Computed values

| Crystal | Space group | System | Functional | Remark | Result |
|---|---|---|---|---|---|
| bare Ru(0001) | - | N atom (in C2H6N; bonded to 2 C, and to 2 Ru of the surface) of the adsorbed product of the step Hf(NMe2)4 → Hf(NMe2)3* + NMe2*, coverage 0.99 per nm² | r2SCAN on r2SCAN+rVV10 geometries | the product may have lower forms | Bader charge of N (ground state) -1.08 e; Bader charge of N (with the core hole, counting its charge) -1.13 e; adsorbate's gain of Bader electrons with the core hole (which overstates the charge transfer) 0.71 |
| interstitial Al in amorphous SnO₂ | - | total charge +3, sample mean over the set of cells | DFT (r2SCAN) | a learned potential made the glass | Bader charge of Al (at the transition state of migration) 2.56 e; net spin moment (at the transition state of migration) 0 μB; distance from Al to its nearest atom (at the transition state of migration) 1.74 Å; strain energy of the glass (at the transition state of migration) 6.20 eV |
| bare (110) face of RuAl | - | Zr atom (bonded to 3 N and 5 C) of intact adsorbed ZrCp(NMe2)3, coverage 1.00 × 10¹⁴ cm⁻² | RPBE ΔSCF on r2SCAN+rVV10 geometries | its lab check passed, but had no case like this; its calibration, in a metal, may not carry over; less sure for a transition metal in a compound | core-level Zr 3d5/2 binding energy (from the Fermi level, calibrated to one measured line) 180.24 eV |
| amorphous In-Ga-Zn-O (In:Ga:Zn = 2:1:1) | - | O atom (bonded to 2 In and 1 Zn; 2.62 Å from the defect) at interstitial H (charge -1; as H on metal; nearest metals Ga at 1.8 Å, In at 2.1 Å, Zn at 2.6 Å, Zn at 2.7 Å and In at 3.0 Å) | DFT (r2SCAN) | not checked against measurements; a learned potential made the glass; usually not the lowest form at this charge; without the cell's charged background, about 0.2 eV higher per unit of positive charge; with the core hole its sign may differ | initial-state O 1s binding-energy shift (relative to its element's mean in the defect-free film) -0.34 eV; initial-state O 1s binding-energy shift (relative to the same atom without the defect) -0.14 eV |
| Si-doped m-Hf₀.₅Zr₀.₅O₂ (P21/c), 6.25 cat% Si | - | zero stress, one Hf₁₅Zr₁₅Si₂O₆₄ special quasirandom structure (SQS) | DFT (r2SCAN) | not checked against measurements | shortest edge of the pseudocubic cell 5.125 Å; middle edge of the pseudocubic cell 5.139 Å; longest edge of the pseudocubic cell 5.362 Å |
| Sn-substituted wurtzite Zn₀.₆₇Mg₀.₃₃O (cation-site fraction 2.08%) with compensating cation vacancies (cation-site fraction 2.08%) | - | fully relaxed, single Zn₃₀Mg₁₆SnO₄₈ SQS, single domain | DFT (LDA) | the same calculation in r2SCAN+rVV10 missed its lab check; uncertain, as one strain is very soft; linear only in small strains; functionals disagree widely | piezoelectric constant d33 98.6 pm/V |
| nickel monosilicide | Pnma, No. 62 | freestanding [010]-oriented nanowire, 1 nm in diameter,, 22 atoms/cell, cell formula Ni₁₁Si₁₁ | DFT (r2SCAN) | another spin state competes | density of states at the Fermi level 0.505 states/(eV atom) |
| zincite (zinc oxide) | - | interstitial lithium atom, charge state +1, free-carrier scattering neglected, directionally averaged | HSE06 (partly with r2SCAN force constants) + T-matrix and Boltzmann transport | the same calculation in r2SCAN missed its lab check on dopants that give free carriers; the defect's scattering is probably a little low | threshold defect concentration (lowering the lattice thermal conductivity at 300 K by 10%) 3.6e+19 cm⁻³; threshold defect concentration (lowering the lattice thermal conductivity at 300 K by 50%) 5.5e+20 cm⁻³ |
| initially bare bixbyite In2O3(111), after replacing 5.1 O per nm² by S | - | reaction O(surface) + H2S(g) → S(surface) + H2O(g), surface area of 1.78 nm² per cell | RPBE//r2SCAN+rVV10 | not checked against measurements | mean reaction energy (from zero up to this coverage) -0.85 eV; mean reaction energy (from 3.4 per nm² up to this coverage) -0.54 eV |
| Mo(NH)F₄* on the Mo/N-terminated β-Mo₂N(001) surface | - | - | rev-vdW-DF2 | this method missed its lab check | formation energy (against Mo(s), HF(g), NH3(g) and H2(g)) -5.75 eV |
| bare Mo(110) surface | - | surface Mo atom (bonded to 10 Mo, and to 2 O and Ru of the adsorbate; 0.2 Å above the adsorbate-free surface's top heavy atom) beside reacted RuO4 (split into ORu (on Mo) and 3 × O (on Mo)), coverage 0.89 × 10¹⁴ cm⁻² | r2SCAN+rVV10 | other products may be lower | shortest bond length Mo-Mo 2.64 Å; longest bond length Mo-Mo 3.30 Å; shortest bond length Mo-O (to the adsorbate) 2.02 Å; longest bond length Mo-O (to the adsorbate) 2.09 Å; bond length Mo-Ru (to the adsorbate) 2.65 Å |
| bare (100) face of TiN | - | reaction Ru(EtCp)2 → C14H17Ru* + H* (by C-H scission, on the surface's metal atoms; Ru(EtCp)2 = bis(ethylcyclopentadienyl)ruthenium) at a full inhibitor layer of butyltrihydroxysilane (bound by Si(nBu)(OH)3 → SiC4H11O3* + ½ H2; 5.6 per nm²), A = 1.78 nm² per cell | optB88-vdW//r2SCAN+rVV10 | not checked against measurements; a surface atom is drawn up, over an unknown barrier; from a constrained structure, not a true saddle | transition-state energy (relative to the separated reactants) 8.27 eV; shift of the transition-state energy by the inhibitor (inhibited less uninhibited surface, each at its best site) 8.06 eV |